We ran DFT (r2SCAN) on Pd₂CuO₄ (space group Fd3̄m) and found that its volume is 11 Å³ per atom. We ran DFT (r2SCAN) on AuAgPdCa (space group I4̄m2) and found that its volume is 19 Å³ per atom. When RaSbO₂I (space group Cmcm) is calculated with r2SCAN+rVV10, the volume is 26 Å³ per atom. When Zr4Pd3Au (space group Pm) is calculated with DFT (r2SCAN), the volume is 19 Å³ per atom. When Cu₃S₂Cl₂ (space group P2/m) is calculated with DFT (r2SCAN), the volume is 18 Å³ per atom. When AuK (space group Pm3̄m) is calculated with DFT (r2SCAN), the volume is 30 Å³ per atom. When Nb₃Te₄S₂ (space group C2/m) is calculated with r2SCAN+rVV10, the volume is 25 Å³ per atom. We ran DFT (r2SCAN) on NiCaSi₂ (space group Cmcm) and found that its volume is 17 Å³ per atom. When Sn₄Zr₃La₂ (space group P2₁/c) is calculated with DFT (r2SCAN), the volume is 26 Å³ per atom. We ran DFT (r2SCAN) on CoMoVTi (space group F4̄3m) and found that its volume is 14 Å³ per atom. We ran r2SCAN+rVV10 on La6AsTe3S2 (space group C2/m) and found that its volume is 30 Å³ per atom. We ran DFT (r2SCAN) on YCdIn (space group P63mc) and found that its volume is 25 Å³ per atom.